formula	space group	system	theory	result
Ti2SbN	P63/mmc	-	r²SCAN	Im ε_inter at ħω = 3 eV 11; Im ε_inter at ħω = 5 eV 11
(NH4)2(N2H6)(SO4)2	P-1	-	r2SCAN+rVV10	N 2p PDOS per atom integrated over occupied states 4.0; occupied N 2p band center relative to the valence band maximum -7.08 eV; H 1s PDOS per atom integrated over occupied states 0.5; occupied H 1s band center relative to the valence band maximum -7.20 eV; S 3p PDOS per atom integrated over occupied states 1.2; occupied S 3p band center relative to the valence band maximum -5.61 eV
YPd2P2 (yttrium palladium phosphide)	I4/mmm	-	r²SCAN	bulk modulus B 143 GPa
Sr3Pd2P3 (strontium palladium phosphide)	Cmcm	-	r²SCAN	Im ε_inter at ħω = 0.5 eV 11; Im ε_inter at ħω = 0.75 eV 3.5; Im ε_inter at ħω = 1 eV 3.3; Im ε_inter at ħω = 1.25 eV 5.2; Im ε_inter at ħω = 1.5 eV 7.9; Im ε_inter at ħω = 2 eV 8.4
MnAs2O7	P21	-	HSE06	calculated smallest direct gap 3.26 eV
Sr2InSbO6	P21/c	121Sb Mössbauer resonance	r²SCAN	Sb IS vs. InSb 8.31 mm/s; quadrupole coupling eQV_zz at the Sb site -0.32 mm/s; EFG V_zz (Sb) 0.73 ×10²¹ V/m²; η_Q(Sb) 0.31
Ti5Ga2Sb2 (titanium gallium antimonide)	Cmce	-	r²SCAN	atomic volume 18.2 Å³/atom
Sr-Mg-Zn compound Sr3Mg2Zn4	C2/m	-	r²SCAN	stiffness matrix element C46 -3.0 GPa